First-principles data

Crystal  Symmetry  Method  Remark  Relative energy E_rel (reference: Amm2 ordering) [meV per atom]
C4 Cr1 Mo2 W1  Cm, no. 8  optB88-vdW  doubtful: it includes the strain energy of another functional's geometry  -2.127